First-principles data

BaSrMgH6 (P3m1) by PBEsol -> Poisson's ratio (Hill average) 0.184, longitudinal speed of sound in a polycrystal 5.009 km/s, transverse speed of sound in a polycrystal 3.117 km/s, elastic Debye temperature 438.2 K
Ba2CrNbO6 (Fm-3m) by r2SCAN (remark: not the ground state) -> Poisson's ratio (Hill average) 0.239, longitudinal speed of sound in a polycrystal 6.985 km/s, transverse speed of sound in a polycrystal 4.093 km/s, elastic Debye temperature 573.5 K
SrAlO3 (Pm-3m) by PBEsol+D3(BJ) -> Poisson's ratio (Hill average) 0.294, longitudinal speed of sound in a polycrystal 7.450 km/s, transverse speed of sound in a polycrystal 4.026 km/s, elastic Debye temperature 607.5 K
Rb3RhH6 (Fm-3m) by PBEsol -> Poisson's ratio (Hill average) 0.248, longitudinal speed of sound in a polycrystal 3.475 km/s, transverse speed of sound in a polycrystal 2.011 km/s, elastic Debye temperature 264.1 K